Calculated properties

harmonic transition-state theory on RPBE//rev-vdW-DF2 predicts that the reaction Rh(hfac)(CO)2* → Rh(CO)2* + hfac* on Rh(211) precovered with 5.6 Al per nm² (1.78 nm² cell, hfac: hexafluoroacetylacetonate) (remark: it may split as it lands; may be too fast, as any rise to the separated fragments isn't counted; DFT didn't follow the whole path) has a 200 °C forward rate constant, log10(k/s⁻¹) of -8.9, a 300 °C forward rate constant, log10(k/s⁻¹) of -5.0 and a 400 °C forward rate constant, log10(k/s⁻¹) of -2.2.

HSE06 predicts that a substitutional Nb impurity at the Hf site next to a native O interstitial ($\mathrm{Nb_{Hf}}$–$\mathrm{O_{i}}$) in monoclinic HfO$_2$ [P2$_1$/c] (charge -2, spin 1/2, about C1 symmetry, nucleus: Hf with 7 O at 2.04 to 2.24 Å, 4.14 Å from the atom with the most spin) (remark: hardly checked against measurements for such a metal; the isotropic part lacks core polarization) has an A$_{iso}$(¹⁷⁷Hf) of 3.95 MHz and a dipolar ¹⁷⁷Hf hyperfine coupling constant T (A∥ = a$_{iso}$ + 2T) of 0.36 MHz.

PBEsol predicts that the band of the symmetric Si-O stretch of O bonded to C and Si (mixed with the skeletal bend at CH bonded to two C; the lower in wavenumber of 2 such; one mode per cell) at the reacting site after the step Si-H* + SiPh(OMe)3 → Si-SiPh(OMe)2* + MeOH on H/Si(100)-(2×1) at 1 ML coverage (one H on each dimerized Si) (cell covering 1.2 square nanometres) (remark: not checked against measurements; the product may have lower forms) has an infrared intensity per cell for polarization perpendicular to the surface of 13 km/mol.

HSE06 (partly with r2SCAN force constants) + T-matrix and Boltzmann transport gives a substitutional Zr impurity at the Ga site ($\mathrm{Zr_{Ga}}$) in ZnInGaO$_4$ [R3m] (ordered host, 1×10²⁰ defects per cm³ in charge state +1, excluding free-carrier scattering) (remark: the same calculation in r2SCAN missed its lab check on dopants that give free carriers; the defect's scattering is probably a little low; the real, disordered material conducts heat much less well) a mode-averaged phonon-defect scattering rate at 0.5 THz with only the interatomic force constants (IFCs) perturbed of 0.0043 ns⁻¹.

r²SCAN predicts that a substitutional Al impurity at the Ti site ($\mathrm{Al_{Ti}}$) in anatase TiO$_2$ [I4$_1$/amd] (spin-polarized, total moment 2 μB at charge state +1 and 1 μB at charge state 0) (remark: the same atoms are lower as another defect; one charge would lose its carrier to a band; the host itself traps this carrier about as well; this method missed its lab check) has a (+/0) CTL above the VBM of -0.02 eV and a (+/0) CTL below the CBM of 2.54 eV.

HSE06 on r2SCAN geometries predicts that an O atom (bonded to 4 In and 1 Zn at 2.03 to 2.49 Å) in amorphous indium gallium zinc oxide with an atomic ratio of In:Ga:Zn = 5:1:3 (sample 6, generated by quenching, no defect introduced) (remark: such values missed their lab check; a learned potential made the glass) has an oxygen-17 quadrupolar coupling C_Q of -2.10 MHz.

r2SCAN on HSE06 geometries gives Mo on Al's site in alpha-Al2O3 [R-3c] (charge -1, spin 1, about C3 symmetry, nucleus: Al with 6 O at 1.80 to 2.00 Å, 3.29 Å from the atom with the most spin, mean of 3 alike) an e²qQ/h of ²⁷Al of -4.37 MHz and a Voronoi atomic spin population ρ of 0.004 electrons.

r2SCAN-D4//rev-vdW-DF2 gives solid Yb2(C5H5)4(NH2)2 (molecular crystal, space group I222) (remark: the same calculation in rev-vdW-DF2 missed its lab check on differences between like compounds; melting and decomposition are ignored; this method overstates metal-organics' vapor pressures, on average over tenfold) a common logarithm of the equilibrium vapor pressure in Pa at 25 °C of -6.1, a common logarithm of the equilibrium vapor pressure in Pa at 200 °C of 2.2, a common logarithm of the equilibrium vapor pressure in Pa at 250 °C of 3.5, a common logarithm of the equilibrium vapor pressure in Pa at 300 °C of 4.6 and a sublimation temperature at 1 Torr vapor pressure of 471 K.

rev-vdW-DF2 predicts that the reaction AlH3(N(CH3)3)* → AlH3* + N(CH3)3* on Al-terminated θ-CuAl2(001) precovered with 3.3 (Cp) per nm² (1.83 nm² cell) (remark: the barrier may be far too high, as the path may not begin at the reactant's lowest pose; the saddle has no imaginary mode on a rigid slab; the surface itself rearranges; the layer rearranges into a higher form than its reference, and a lower one may exist; the search may have missed a lower arrangement of the layer) has an aluminum-nitrogen distance in the activated complex (bond being broken) of 3.02 Å, a net Bader charge on the adsorbate in the activated complex of -0.38 e and a change in forward activation energy on including zero-point energy of -0.05 eV.

optB88-vdW//rev-vdW-DF2 gives the reaction Al(dmap)Cl2* → Al(dmap)Cl* + Cl* on Al/Cu-terminated η2-CuAl(001) (axes b < c < a) (dmap: 1-dimethylamino-2-propoxide) (remark: the same calculation in rev-vdW-DF2 missed its lab check) an activation barrier relative to the adsorbed reactant of 0.15 eV and an apparent activation energy relative to the gas-phase reactant of -1.96 eV.

ωB97X-D3(BJ) gives an intermediate of the gas-phase ligand exchange RuOF4 + Al(CH3)2Cl → RuOClF3 + Al(CH3)2F (singlet, with both the old and the new bonds) a molar entropy at 298 K and 1 bar referenced to the isolated reactants of -173.7 J/(mol K) and an overall charge on the first reactant's atoms by Hirshfeld (stockholder) partitioning of -0.07 e.

LAK on r2SCAN geometries gives the P-4m2 phase of GaAlAs$_2$ with sulfur substituted for 1.56% of its arsenic atoms (3.4×10²⁰ dopants per cm³) (ordered alloy supercell, periodic charge-neutral doping, pristine r2SCAN lattice constants, SOC not included) (remark: the same calculation in HSE06 missed its lab check; the sampled k-points may miss some valleys) an upward shift of the absorption onset energy (pristine host, same electron density, uniform neutralising background) of 0.182 eV, a Drude effective mass of the pure host with as many conduction electrons on a homogeneous positive background of 0.311 mₑ and an unscreened plasma energy ħω_p of the undoped host at the same electron density in jellium of 1.23 eV.

LAK ΔSCF on r2SCAN geometries gives an O atom (neighbours Ga at 1.87 Å (which has 4 O), Ga at 1.88 Å (4 O), Ga at 1.97 Å (4 O)) in amorphous oxide of In and Ga in the atomic ratio 1:2 (sample 8, generated by quenching, no defect introduced) (remark: not checked against measurements; a learned potential made the glass) a ΔE$_B$(O 1s) with respect to the pristine-film O average of 1.01 eV.

r2SCAN on r2SCAN+rVV10 geometries gives a surface O atom (bonded to Zn, and to Mo of the adsorbate; 0.9 Å above the adsorbate-free surface's top heavy atom) beside intact adsorbed MoF6 on fluorinated wurtzite ZnO(10-10), with 11.9 F per nm² (coverage 0.75 per nm²) (remark: the surface is metastable, as it has a lower form; partly dissociated, with a bond stretched by over 18%; at best metastable, as a reacted form is lower; a bond of the surface opens; less sure, as electrons probably drifted into a level that the hole pulls down) a Bader charge of O with the core hole (hole charge included) of -0.53 e.

RPBE on rescaled r2SCAN geometries gives P bound to the Rh vacancy in RhSi [Pnma] (remark: not checked against measurements; the lowest interstitial has a host atom off its site, which may take a high barrier to reach; in the undisturbed crystal it would dissolve less, bind to vacancies more strongly and perhaps move faster) a log10 of the vacancy concentration per host atom required to trap 50% of the P at 100 °C of -31.8, a log10 of the vacancy concentration per host atom required to trap 50% of the P at 400 °C of -17.6 and a log10 of the vacancy concentration per host atom required to trap 50% of the P at 800 °C of -11.1.

HSE06 (partly with r2SCAN force constants) + T-matrix and Boltzmann transport predicts that a substitutional Ga impurity at the Zn site ($\mathrm{Ga_{Zn}}$) in ZnTe (defects of charge +1, ignoring scattering from mobile carriers) (remark: the same calculation in r2SCAN missed its lab check on dopants that give free carriers; the defect's scattering is probably a little low) has a defect concentration for a 10% reduction in lattice thermal conductivity at room temperature of 1.9e+20 per cm³.